| Crystal | Symmetry | expt. | Functional | Heat of formation [eV per atom] |
|---|---|---|---|---|
| LaMg2MnGaP4 | P21/m | - | r2SCAN+rVV10 | -0.69 |
| Ti6AlSb | Pm-3 | - | PBEsol | -0.32 |
| ThFe2SiC | Cmcm, no. 63 | - | r2SCAN | -0.43 |
| Hf(CO3)2 | P21/c, no. 14 | - | r2SCAN+rVV10 | -2.20 |
| Ti3TaC4 | Pm-3m, no. 221 | - | r2SCAN | -0.96 |
| NaNbO3 | Pna21 | NaNbO3 (Pbcm): formation enthalpy = -1315.9 kJ/mol, or -2.7277 eV/atom (298 K) | r2SCAN | -2.74 |
| PtAu2MoO6 | P21/m, no. 11 | - | r2SCAN | -0.95 |
| Cr2SnO5 | R-3m, no. 166 | - | r2SCAN+U+rVV10 | -1.95 |
| R-MnO2 | - | formation enthalpy = -520.1 kJ/mol (orthorhombic, 298 K) | r2SCAN | -2.00 |
| BaHfAg4 | Pmma, no. 51 | - | r2SCAN | -0.16 |
| GeSe3S | Ama2, no. 40 | - | r2SCAN | -0.18 |
| Na3Cu3O4 | C2/m | - | r2SCAN+U | -1.13 |
| BiMoO3 | P21/c | - | r2SCAN+rVV10 | -1.58 |
| Cs9(CN)2I7 | C2/m, no. 12 | - | r2SCAN | -1.35 |
| Ba4CaGe | P21/m, no. 11 | - | r2SCAN | -0.36 |
| LaAl3Te6 | P4/ncc | - | r2SCAN+rVV10 | -0.86 |
| Mn5Os2Ga | P-4m2, no. 115 | - | r2SCAN | -0.16 |
| ZnGaN2 | R3m, no. 160 | - | r2SCAN | -0.27 |
| Nb2V5Cu3 | Amm2, no. 38 | - | r2SCAN | 0.03 |
| Bi2WO7 | Pca21, no. 29 | - | r2SCAN+rVV10 | -1.67 |
| Pr6CoBr10 | P-1, no. 2 | - | r2SCAN+rVV10 | -1.77 |
| MoPNSe3 | Pm, no. 6 | - | r2SCAN+rVV10 | -0.45 |
| Ta2MnB4 | Immm | - | r2SCAN | -0.58 |
| CS2 | P42/nmc, no. 137 | - | vdW-DF-cx | 0.67 |
| pentahydrite (MgSO4·5H2O) | - | - | r2SCAN+rVV10 | -1.40 |
| SnWSe5 | Pca21, no. 29 | - | r2SCAN+rVV10 | -0.39 |
| TaNbW2S8 | Pmm2 | - | r2SCAN+D4 | -1.06 |
| AgHf2O3(BO3) | P-1, no. 2 | - | HSE06 | -2.79 |
| Cd4NiO5 | R-3m, no. 166 | - | r2SCAN+U | -1.27 |
| Cs4H2Te | Cmmm, no. 65 | - | r2SCAN+rVV10 | -0.64 |
| SrLa2CuO5 | C2/m, no. 12 | - | r2SCAN | -2.83 |
| AlTiSe3 | Cmc21, no. 36 | - | r2SCAN+rVV10 | -1.15 |